{"compound": "chalcopyrite CuBSe2", "method": "PBEsol", "energy at which optical absorption first reaches 10 per micrometre [eV]": 2.436, "R(589 nm) [%]": 35.02, "n(589 nm)": 3.898, "extinction coefficient k at 589 nm": 0.067, "n(193 nm)": 2.593, "extinction coefficient k at 193 nm": 2.114}
{"compound": "orthorhombic PdNiY2As2", "space_group": "Pmc2_1, orthorhombic", "system": "+1.6% axial strain in the [010] direction", "method": "r²SCAN", "cell length a [angstrom]": 4.122, "unit-cell edge length b [angstrom]": 7.351, "cell length c [angstrom]": 7.597, "ρ_calc [g/cm³]": 7.108, "mean nearest-neighbour (NN) spacing [angstrom]": 2.584, "minimum first-shell distance around Ni [angstrom]": 2.340}
{"compound": "monoclinic HfLi2K2S4", "space_group": "C2/m, monoclinic", "method": "SCAN", "formation energy from the elements [eV per atom]": -1.67}
{"compound": "monoclinic Cd2Ge3O8", "space_group": "C2/m, monoclinic", "system": "+2.4% uniaxial deformation along [100], cell otherwise fixed", "method": "r²SCAN", "CBM effective mass [m_0]": 0.25}
{"compound": "tetragonal Mo5V4Al", "space_group": "P4/mmm, tetragonal", "method": "LDA", "calculated bandgap energy [eV]": 0.00}
{"compound": "tetragonal AgPt6Sc", "space_group": "P4/mmm, tetragonal", "method": "r2SCAN-L", "atomic volume [A^3/atom]": 16.1}
{"compound": "tetragonal NiSmSi", "space_group": "I4_1md, tetragonal", "method": "SevenNet-0 (machine-learned potential)", "atomic volume [A^3/atom]": 18.9}
{"compound": "tetragonal Ni9Fe2Si", "space_group": "P4/mmm, tetragonal", "method": "optB88-vdW", "remark": "doubtful: it includes the strain energy of another functional's geometry", "formation energy from the elements [eV per atom]": -0.16}
{"compound": "tetragonal IrCr", "space_group": "P4/mmm, tetragonal", "system": "cell parameters taken from VIr", "method": "r²SCAN", "density of states within about 0.2 eV of the Fermi energy [states/eV per atom]": 0.936, "mean Fermi velocity ⟨vF⟩ [10⁵ m/s]": 5.024, "degree of spin polarisation around EF [%]": 34.46, "elastic stiffness constant C12 [GPa]": -0.22, "elastic stiffness constant C13 [GPa]": 168.2, "elastic stiffness constant C33 [GPa]": 364.8}
{"compound": "tetragonal Ta2TiGe2", "space_group": "P4/mbm, tetragonal", "system": "shear strain of +2.25% between the [001] and [100] directions", "method": "PET-OMAD-S (machine-learned potential)", "strain energy [meV per atom]": 2.901, "shear stress τ [GPa]": 2.579}
{"compound": "monoclinic PbHgMg4Se4Te2", "space_group": "Cm, monoclinic", "method": "rSCAN", "CBM effective mass [m_0]": 0.25}
{"compound": "tetragonal Sn4CuPd", "space_group": "P4/mmm, tetragonal", "method": "HSE06", "formation energy from the elements [eV per atom]": -0.20}